Simulation summary

With MACE-MPA-0 (machine-learned potential), we obtain for NaCrO$_{2}$ (sodium chromite) (space group R$\bar{3}$m) a mean atomic volume of 12.8 Å³/atom.
With DFT-PBE, we obtain for BaSrZrRuO$_{6}$ (space group Pmmm) (remark: doubtful) a mean atomic volume of 13.8 Å³/atom.